A Ta substitutional in Al (6.25% Ta substitution) was studied in r2SCAN meta-GGA, where its lattice constant a equals 3.997 Å, its mean distance from the doped site to its 12 nearest neighbours equals 2.826 Å and its change in volume per atom equals 0.205 %.
BaPdSe2 in Cmcm was studied in optPBE-vdW, where its shear modulus (Hill average) equals 16.55 GPa, its Young's modulus (Hill average) equals 43.28 GPa, its highest zone-centre vibration of the computed cell equals 243.3 cm⁻¹, its Poisson's ratio (Hill average) equals 0.307, its longitudinal speed of sound in a polycrystal equals 3.228 km/s and its transverse speed of sound in a polycrystal equals 1.702 km/s.